Compound & Space group & Method & Remark & Energy of mixing from Li2CdSiSe3Te and Li2CdSiS3Te in the Cm structure [meV/atom] \\
\hline
CdLi$_{2}$SiSeS$_{2}$Te & P1 & LDA & doubtful: it includes the strain energy of another functional's geometry & -3.933 \\